First-principles data

When SiH3CH3* → CH3* + SiH3* on Co/Si-terminated CoSi2(110) is calculated with harmonic transition-state theory on RPBE//rev-vdW-DF2 (remark: it probably has a faster way to split; only an estimate, as no saddle converged), the log10 of the backward rate constant in site⁻¹ s⁻¹ at 300 °C and unit coverages is 0.7 and the reactive sticking coefficient at 300 °C (log10) is -13.2.

When the reaction Ni(tmeda)Cl* + AlH(CH3)2Cl* → NiH(tmeda)Cl* + Al(CH3)2Cl* on Al-terminated NiAl(100) (tmeda: tetramethylethylenediamine) is calculated with harmonic transition-state theory on RPBE//rev-vdW-DF2 (remark: the barrier may be far too high, as the path may not begin at the reactant's lowest pose; no saddle, as the path falls straight to the products), the log10 of the backward rate constant in site⁻¹ s⁻¹ at 300 °C and unit coverages is 2.6.

When the reaction Mo(C6H6)(CO)3* → Mo(cyclo[CCHCHCHCHCH])(CO)3* + H* on Mo(110) is calculated with harmonic transition-state theory on optB88-vdW//rev-vdW-DF2 (remark: the same calculation in rev-vdW-DF2 missed its lab check on barriers; an adsorbate's ring lies on the surface, and has nearly left its metal; it probably has a faster way to split), the log10 of the backward rate constant in site⁻¹ s⁻¹ at 300 °C and unit coverages is 1.9.

When the I-loss step SiClI* → SiCl* + I* on the ScSi(010) slab (Sc/Si-terminated, bulk cell edges c < a < b) is calculated with harmonic transition-state theory on rev-vdW-DF2 (remark: this method missed its lab check on barriers; a bond is so stretched that an adsorbate may be little more than its pieces), the log10 of the backward rate constant in site⁻¹ s⁻¹ at 300 °C and unit coverages is -2.3.

When dissociation of adsorbed Si2H6 into adsorbed SiH3SiH2 and adsorbed H on Ni-terminated δ-Ni2Si(100), axes ordered b < a < c, at a PF3 precoverage of 2.9 nm⁻² (1.05 nm² cell) is calculated with harmonic transition-state theory on rev-vdW-DF2 (remark: this method missed its lab check on clean surfaces' barriers; the layer rearranges into a higher form than its reference, and a lower one may exist), the log10 of the backward rate constant in site⁻¹ s⁻¹ at 300 °C and unit coverages is 11.4 and the decadic logarithm of the reactive sticking coefficient at 300 °C in the absence of blocking by the layer is 0.0.

We ran harmonic transition-state theory on optB88-vdW//rev-vdW-DF2 on the dissociation of adsorbed Zn(C2H5)Cl into adsorbed Zn(C2H5) and Cl on Co(0001) (remark: the same calculation in rev-vdW-DF2 missed its lab check on barriers; no saddle, as the path falls straight to the products; a reactant or product has no intact minimum) and found that its log10 of the backward rate constant in site⁻¹ s⁻¹ at 300 °C and unit coverages is 3.8.

We ran harmonic transition-state theory on optB88-vdW//rev-vdW-DF2 on the elementary step SiH3Cl* → SiH2Cl* + H* on RuSi(110) (CsCl structure, Ru/Si termination) precovered with 14.4 Si nm⁻² (0.97 nm² cell) (remark: the same calculation in rev-vdW-DF2 missed its lab check on clean surfaces' barriers; the surface itself rearranges) and found that its log10 of the backward rate constant in site⁻¹ s⁻¹ at 300 °C and unit coverages is 1.0.

We ran harmonic transition-state theory on rev-vdW-DF2 on HCOOH* → HCO* + OH* on the Ru(10-15) surface with 1.8 PhEt nm⁻² preadsorbed (1.69 nm² cell, PhEt: ethylbenzene) (remark: this method missed its lab check on clean surfaces' barriers) and found that its log10 of the backward rate constant in site⁻¹ s⁻¹ at 300 °C and unit coverages is 2.9.

We ran harmonic transition-state theory on RPBE//rev-vdW-DF2 on Al(CH3)2Cl* + RuF5* -> Al(CH3)2ClF* + RuF4* on Al/Ru-terminated RuAl (110) (remark: an adsorbate has partly split; the path may rise further; only an estimate, as no saddle converged; further bonds break past the saddle) and found that its log10 of the backward rate constant in site⁻¹ s⁻¹ at 300 °C and unit coverages is 2.4.

We ran harmonic transition-state theory on RPBE//rev-vdW-DF2 on the reaction Pt(MeCp)(CH3)3* + O* → Pt(MeCp)(CH2)(CH3)2* + OH* on Pt(111) (remark: an adsorbate's ring lies on the surface, and has nearly left its metal) and found that its log10 of the backward rate constant in site⁻¹ s⁻¹ at 300 °C and unit coverages is 0.4.

We ran harmonic transition-state theory on optB88-vdW//rev-vdW-DF2 on the reaction AlH(CH3)2* → AlH(CH3)* + CH3* on Al/Sc-terminated Al3Sc(111) precovered with 4.3 N(CH3)2 per nm² (1.16 nm² cell) (remark: the same calculation in rev-vdW-DF2 missed its lab check on clean surfaces' barriers; the layer rearranges into a higher form than its reference, and a lower one may exist; the barrier may be far too high, as the path may not begin at the reactant's lowest pose; the surface itself rearranges) and found that its log10 of the backward rate constant in site⁻¹ s⁻¹ at 300 °C and unit coverages is -0.9.

We ran harmonic transition-state theory on rev-vdW-DF2 on the reaction Rh(EtCp)(cod)* → Rh(cod)* + (EtCp)* on Rh(100) (cod: 1,5-cyclooctadiene) (remark: this method missed its lab check on barriers; only an estimate, as no saddle converged) and found that its log10 of the backward rate constant in site⁻¹ s⁻¹ at 300 °C and unit coverages is -13.4 and its reactive sticking coefficient at 300 °C (log10) is 0.0.

When H loss from adsorbed SiH3Cl to give SiH2Cl* and H* on the Co/Si termination of CoSi(100) after preadsorption of 3.4 CO/nm² (1.17 nm² cell) is calculated with harmonic transition-state theory on r²SCAN+rVV10//rev-vdW-DF2 (remark: the same calculation in rev-vdW-DF2 missed its lab check on clean surfaces' barriers; the slab's lower magnetic state isn't used), the log10 of the backward rate constant in site⁻¹ s⁻¹ at 300 °C and unit coverages is 8.5 and the decadic logarithm of the reactive sticking coefficient at 300 °C in the absence of blocking by the layer is 0.0.

When the reaction SiH2I2* → SiH2I* + I* on Si-terminated IrSi(011) (axes b < a < c) precovered with 19.1 Ir per nm² (1.57 nm² cell) is calculated with harmonic transition-state theory on rev-vdW-DF2 (remark: this method missed its lab check on clean surfaces' barriers; the surface itself rearranges; an adsorbed state may be short-lived; the saddle is mainly another motion than the bond's breaking), the log10 of the backward rate constant in site⁻¹ s⁻¹ at 300 °C and unit coverages is -6.8.

We ran harmonic transition-state theory on RPBE//rev-vdW-DF2 on the reaction Si2H6* → SiH3SiH2* + H* on Si-terminated tetragonal MoSi2(112) precovered with 2.4 (CH3)3CN per nm² (1.65 nm² cell) and found that its log10 of the backward rate constant in site⁻¹ s⁻¹ at 300 °C and unit coverages is 0.4 and its decadic logarithm of the reactive sticking coefficient at 300 °C in the absence of blocking by the layer is -17.0.

When the reaction Al(CH3)3* → Al(CH3)2* + CH3* on Al/Rh-terminated RhAl(110) precovered with 3.0 PF3 per nm² (1.01 nm² cell) is calculated with harmonic transition-state theory on optB88-vdW//rev-vdW-DF2 (remark: the same calculation in rev-vdW-DF2 missed its lab check on clean surfaces' barriers), the log10 of the backward rate constant in site⁻¹ s⁻¹ at 300 °C and unit coverages is 8.4 and the decadic logarithm of the reactive sticking coefficient at 300 °C in the absence of blocking by the layer is 0.0.

We ran harmonic transition-state theory on rev-vdW-DF2 on the reaction Ir(MeCp)(chd)* → Ir(chd)* + (MeCp)* on Ir(100) (chd: 1,3-cyclohexadiene) (remark: this method missed its lab check on barriers) and found that its log10 of the backward rate constant in site⁻¹ s⁻¹ at 300 °C and unit coverages is -3.8 and its reactive sticking coefficient at 300 °C (log10) is 0.0.

We ran harmonic transition-state theory on optB88-vdW//rev-vdW-DF2 on the decomposition of SiFI* into SiI* and F* over Si/Ti-terminated TiSi2(131) in the C54 phase (lattice constants ordered a < b < c) (remark: the same calculation in rev-vdW-DF2 missed its lab check on barriers) and found that its log10 of the backward rate constant in site⁻¹ s⁻¹ at 300 °C and unit coverages is 5.6.

When the reaction ZrCp2Cl2* + AlI3* → ZrCp2Cl* + AlClI3* on Al-terminated D023-ZrAl3(110) is calculated with harmonic transition-state theory on RPBE//rev-vdW-DF2 (remark: only an estimate, as no saddle converged; further bonds break past the saddle), the log10 of the backward rate constant in site⁻¹ s⁻¹ at 300 °C and unit coverages is 11.9.

We ran harmonic transition-state theory on r²SCAN+rVV10//rev-vdW-DF2 on the Langmuir–Hinshelwood step Al(CH3)3Cl* + WO2Cl* → Al(CH3)2Cl* + WO2(CH3)Cl* on W(110) (remark: the same calculation in rev-vdW-DF2 missed its lab check on barriers; only an estimate, as no saddle converged) and found that its log10 of the backward rate constant in site⁻¹ s⁻¹ at 300 °C and unit coverages is 6.9.

We ran harmonic transition-state theory on optB88-vdW//rev-vdW-DF2 on the reaction Ni(CH3CH(CH3)NCHCHNC(CH3)CH3)(iPr-dad)* → Ni(iPr-dad)* + CH3CH(CH3)NCHCHNC(CH3)CH3* on Ni/Si-terminated NiSi(010) (axes b < a < c) (iPr-dad: 1,4-diisopropyl-1,4-diazabutadiene) (remark: the same calculation in rev-vdW-DF2 missed its lab check on barriers; the surface itself rearranges) and found that its log10 of the backward rate constant in site⁻¹ s⁻¹ at 300 °C and unit coverages is -6.2.

When the reaction of surface-bound MoF5 with one hydrogen adatom that leaves MoF4 and HF adsorbed on the Mo/N-terminated (001) face of beta-phase Mo2N is calculated with harmonic transition-state theory on optB88-vdW//rev-vdW-DF2 (remark: the same calculation in rev-vdW-DF2 missed its lab check on barriers; a lower minimum than the products' lies just after the saddle; the path's real top is probably higher; only an estimate, as no saddle converged), the log10 of the backward rate constant in site⁻¹ s⁻¹ at 300 °C and unit coverages is 8.4.

When the reaction Hf(NH3)CpCl3* → HfCpCl3* + NH3* on Hf/N-terminated HfN(100) is calculated with harmonic transition-state theory on optB88-vdW//rev-vdW-DF2 (remark: the same calculation in rev-vdW-DF2 missed its lab check on barriers; the barrier may be far too high, as the path may not begin at the reactant's lowest pose), the log10 of the backward rate constant in site⁻¹ s⁻¹ at 300 °C and unit coverages is 3.4.

We ran harmonic transition-state theory on RPBE//rev-vdW-DF2 on the reaction Cu(dmap)2* → Cu(dmap)* + dmap* on Al-terminated θ-CuAl2(001) precovered with 10.9 O per nm² (1.83 nm² cell, dmap: 1-dimethylamino-2-propoxide) (remark: the surface itself rearranges; the layer rearranges into a lower form than its reference; the layer has a lower arrangement that the search missed; the layer rearranges into a higher form than its reference, and a lower one may exist) and found that its log10 of the backward rate constant in site⁻¹ s⁻¹ at 300 °C and unit coverages is -13.8.